Calculated properties

Within r2SCAN meta-GGA, LaCu$_2$GaGe in P4/nmm, no. 129 is found to have a DOS near E$_F$ (about ±0.2 eV) of 0.400 states/eV per atom.
Within r2SCAN+D3(BJ), the gallium (010) surface in Cmcm, no. 63 (4.0 Å film) (remark: doubtful) is found to have a DOS near E$_F$ (about ±0.2 eV) of 0.606 states/eV per atom.
Within DFT (PBEsol), the (101) surface of Mn2FeB2 in P4/mbm (9.0 Å film) is found to have a DOS near E$_F$ (about ±0.2 eV) of 0.817 states/eV per atom, an electron spin polarization in an energy window around E$_F$ of 16.83 % and a maximum local spin moment of 2.925 μ_B.
Within r2SCAN meta-GGA, the (11-20) surface of ScZrN2 in R-3m (4.8 Å film) is found to have a DOS near E$_F$ (about ±0.2 eV) of 0.433 states/eV per atom.
Within HSE06 hybrid DFT, the MoCr$_4$ (100) surface in I4/m, no. 87 (6.5 Å film) is found to have a DOS near E$_F$ (about ±0.2 eV) of 0.774 states/eV per atom.
Within rev-vdW-DF2, the MoIr$_5$ (110) surface in C2/m, no. 12 (10.4 Å film) is found to have a DOS near E$_F$ (about ±0.2 eV) of 1.037 states/eV per atom.
CsCl-type YbIr was studied in DFT (PBEsol) (remark: doubtful), where its DOS near E$_F$ (about ±0.2 eV) equals 4.250 states/eV per atom.
A (010) slab of Pd$_6$Cu$_5$Ge (about 13 Å thick (on the ordered crystal's own axes), with Ni for the outermost Cu) was studied in r2SCAN meta-GGA, where its DOS near E$_F$ (about ±0.2 eV) equals 0.569 states/eV per atom, its electron spin polarization in an energy window around E$_F$ equals -46.51 % and its maximum local spin moment equals 1.069 μ_B.
Nb$_2$Ru$_6$B in Fm-3m, no. 225 was studied in WC, where its DOS near E$_F$ (about ±0.2 eV) equals 0.722 states/eV per atom.
TaWS$_3$Se in Cm, no. 8 was studied in vdW-DF-cx, where its DOS near E$_F$ (about ±0.2 eV) equals 0.486 states/eV per atom.
Within WC, the Pd$_3$Ag$_8$ (001) surface in C2/m, no. 12 (9.8 Å film) is found to have a DOS near E$_F$ (about ±0.2 eV) of 0.309 states/eV per atom.
Within r2SCAN meta-GGA, the TiPdAu$_2$ (100) surface in Pmmn, no. 59 (4.7 Å film) is found to have a DOS near E$_F$ (about ±0.2 eV) of 0.607 states/eV per atom.